Calculated properties

InTa<sub>4</sub>Te<sub>6</sub>Se<sub>2</sub> [Imm2] | r2SCAN+rVV10 | principal EFG component V<sub>zz</sub> at the In site: -3.98 ×10²¹ V/m² | indium electric field gradient (EFG) asymmetry parameter: 0.47 | abs(C<sub>Q</sub>) for In: 74.4 MHz | maximum indium nuclear quadrupole resonance (NQR) frequency: 12.2 MHz | principal EFG component V<sub>zz</sub> at the Se site: -2.44 ×10²¹ V/m² | selenium electric field gradient (EFG) asymmetry parameter: 0.16
Na<sub>2</sub>Ag<sub>3</sub>Br<sub>8</sub> [C2/m] | r2SCAN+rVV10 | principal EFG component V<sub>zz</sub> at the Na site: -0.35 ×10²¹ V/m² | sodium electric field gradient (EFG) asymmetry parameter: 0.22 | abs(C<sub>Q</sub>) for Na: 0.874 MHz | maximum sodium nuclear quadrupole resonance (NQR) frequency: 0.441 MHz
RbPbNbS<sub>4</sub> [P2<sub>1</sub>/m] | r2SCAN+rVV10 | principal EFG component V<sub>zz</sub> at the Nb site: -3.49 ×10²¹ V/m² | niobium electric field gradient (EFG) asymmetry parameter: 0.50 | abs(C<sub>Q</sub>) for Nb: 27.0 MHz | maximum niobium nuclear quadrupole resonance (NQR) frequency: 4.40 MHz
Y<sub>4</sub>CuC<sub>2</sub>S [P-6m2] | r2SCAN | principal EFG component V<sub>zz</sub> at the Cu site: 7.07 ×10²¹ V/m² | copper electric field gradient (EFG) asymmetry parameter: 0.00 | abs(C<sub>Q</sub>) for Cu: 37.6 MHz | maximum copper nuclear quadrupole resonance (NQR) frequency: 18.8 MHz | principal EFG component V<sub>zz</sub> at the C site: 0.48 ×10²¹ V/m² | carbon electric field gradient (EFG) asymmetry parameter: 0.00
Na<sub>2</sub>HfSe<sub>2</sub>S [C2/m] | r2SCAN | principal EFG component V<sub>zz</sub> at the Hf site: 2.05 ×10²¹ V/m² | hafnium electric field gradient (EFG) asymmetry parameter: 0.62 | abs(C<sub>Q</sub>) for Hf: 167 MHz | maximum hafnium nuclear quadrupole resonance (NQR) frequency: 34.3 MHz | principal EFG component V<sub>zz</sub> at the Se site: -4.50 ×10²¹ V/m² | selenium electric field gradient (EFG) asymmetry parameter: 0.28
Mg<sub>3</sub>Rh<sub>4</sub>Ge [P4/mmm] | r2SCAN | principal EFG component V<sub>zz</sub> at the Rh site: 1.31 ×10²¹ V/m² | rhodium electric field gradient (EFG) asymmetry parameter: 0.68 | principal EFG component V<sub>zz</sub> at the Ge site: 0.82 ×10²¹ V/m² | germanium electric field gradient (EFG) asymmetry parameter: 0.00 | abs(C<sub>Q</sub>) for Ge: 3.86 MHz | maximum germanium nuclear quadrupole resonance (NQR) frequency: 0.644 MHz
Ba<sub>2</sub>LaCu<sub>2</sub>NbO<sub>8</sub> [I4/mcm] | r2SCAN+U | principal EFG component V<sub>zz</sub> at the Ba site: -1.77 ×10²¹ V/m² | barium electric field gradient (EFG) asymmetry parameter: 0.53 | abs(C<sub>Q</sub>) for Ba: 10.1 MHz | maximum barium nuclear quadrupole resonance (NQR) frequency: 5.28 MHz | principal EFG component V<sub>zz</sub> at the La site: -8.81 ×10²¹ V/m² | lanthanum electric field gradient (EFG) asymmetry parameter: 0.00
Ta4VMo3 [Pmmm] | r2SCAN | principal EFG component V<sub>zz</sub> at the V site: -0.37 ×10²¹ V/m² | vanadium electric field gradient (EFG) asymmetry parameter: 0.02 | abs(C<sub>Q</sub>) for V: 0.466 MHz | maximum vanadium nuclear quadrupole resonance (NQR) frequency: 0.100 MHz
Na<sub>5</sub>PaS<sub>5</sub> [C2/m] | r2SCAN | principal EFG component V<sub>zz</sub> at the Pa site: 21.6 ×10²¹ V/m² | protactinium electric field gradient (EFG) asymmetry parameter: 0.21
Sr<sub>2</sub>NbMoO<sub>6</sub> [P2<sub>1</sub>/c] | r2SCAN+U | principal EFG component V<sub>zz</sub> at the Sr site: -3.75 ×10²¹ V/m² | strontium electric field gradient (EFG) asymmetry parameter: 0.92 | abs(C<sub>Q</sub>) for Sr: 27.6 MHz | maximum strontium nuclear quadrupole resonance (NQR) frequency: 4.27 MHz | principal EFG component V<sub>zz</sub> at the Nb site: 0.56 ×10²¹ V/m² | niobium electric field gradient (EFG) asymmetry parameter: 0.79
Mg<sub>4</sub>MnTa<sub>3</sub>N<sub>8</sub> [R-3m] | r2SCAN | principal EFG component V<sub>zz</sub> at the Mn site: 1.66 ×10²¹ V/m² | manganese electric field gradient (EFG) asymmetry parameter: 0.00 | abs(C<sub>Q</sub>) for Mn: 13.2 MHz | maximum manganese nuclear quadrupole resonance (NQR) frequency: 3.97 MHz | principal EFG component V<sub>zz</sub> at the Ta site: 9.11 ×10²¹ V/m² | tantalum electric field gradient (EFG) asymmetry parameter: 0.41
MoCrMn<sub>4</sub> [F-43m] | r2SCAN | principal EFG component V<sub>zz</sub> at the Mo site: 0.77 ×10²¹ V/m² | molybdenum electric field gradient (EFG) asymmetry parameter: 0.21 | abs(C<sub>Q</sub>) for Mo: 0.409 MHz | maximum molybdenum nuclear quadrupole resonance (NQR) frequency: 0.122 MHz | principal EFG component V<sub>zz</sub> at the Cr site: 0.75 ×10²¹ V/m² | chromium electric field gradient (EFG) asymmetry parameter: 0.35
Rb<sub>2</sub>ZnSe<sub>2</sub> [Ibam] | r2SCAN+rVV10 | principal EFG component V<sub>zz</sub> at the Rb site: -2.58 ×10²¹ V/m² | rubidium electric field gradient (EFG) asymmetry parameter: 0.72 | abs(C<sub>Q</sub>) for Rb: 8.32 MHz | maximum rubidium nuclear quadrupole resonance (NQR) frequency: 4.51 MHz | principal EFG component V<sub>zz</sub> at the Zn site: -1.12 ×10²¹ V/m² | zinc electric field gradient (EFG) asymmetry parameter: 0.68
Rb<sub>2</sub>KGaSb<sub>2</sub> [Ibam] | r2SCAN+rVV10 | principal EFG component V<sub>zz</sub> at the Rb site: -5.10 ×10²¹ V/m² | rubidium electric field gradient (EFG) asymmetry parameter: 0.39 | abs(C<sub>Q</sub>) for Rb: 16.5 MHz | maximum rubidium nuclear quadrupole resonance (NQR) frequency: 8.44 MHz | principal EFG component V<sub>zz</sub> at the K site: 2.47 ×10²¹ V/m² | potassium electric field gradient (EFG) asymmetry parameter: 0.97
TiV<sub>2</sub>Re<sub>3</sub> [P4/mmm] | r2SCAN | principal EFG component V<sub>zz</sub> at the Ti site: 0.54 ×10²¹ V/m² | titanium electric field gradient (EFG) asymmetry parameter: 0.00 | abs(C<sub>Q</sub>) for Ti: 3.20 MHz | maximum titanium nuclear quadrupole resonance (NQR) frequency: 0.685 MHz | principal EFG component V<sub>zz</sub> at the V site: -0.43 ×10²¹ V/m² | vanadium electric field gradient (EFG) asymmetry parameter: 0.00
La<sub>2</sub>NiPt<sub>3</sub>Sb<sub>4</sub> [P-4m2] | r2SCAN | principal EFG component V<sub>zz</sub> at the La site: 2.19 ×10²¹ V/m² | lanthanum electric field gradient (EFG) asymmetry parameter: 0.59 | abs(C<sub>Q</sub>) for La: 10.9 MHz | maximum lanthanum nuclear quadrupole resonance (NQR) frequency: 2.25 MHz | principal EFG component V<sub>zz</sub> at the Ni site: -0.68 ×10²¹ V/m² | nickel electric field gradient (EFG) asymmetry parameter: 0.00